DFT results

RPBE on rescaled r²SCAN geometries predicts that cleavage through a sheet of Pb on Al sites in the (111) plane of Al (Fm-3m) (3.63 Pb per nm² or 1 per 4 primitive cells of the plane, neutral cell, cut between atomic planes 2.30 Å apart) (remark: not checked against measurements) has a relaxed work of separation (both faces together) of 0.434 J/m².
r²SCAN+rVV10 on rescaled PBEsol geometries gives cleavage through a sheet of Fe on Co sites in the (0001) plane of Co (P63/mmc) (4.78 Fe per nm² or 1 per 4 primitive cells of the plane, neutral cell, cut between atomic planes 1.98 Å apart) (remark: not checked against measurements) a relaxed work of separation (both faces together) of 5.12 J/m².
r²SCAN+rVV10 on r²SCAN geometries gives cleavage through a sheet of V on Cu sites in the (111) plane of Cu (Fm-3m) (4.52 V per nm² or 1 per 4 primitive cells of the plane, neutral cell, cut between atomic planes 2.06 Å apart) (remark: not checked against measurements) a relaxed work of separation (both faces together) of 3.75 J/m².